First-principles data

With r2SCAN, we obtain for SrCs3SiSe2S2I (space group P2_1/c, #14) a cell volume per atom of 36.9 Å³ per atom.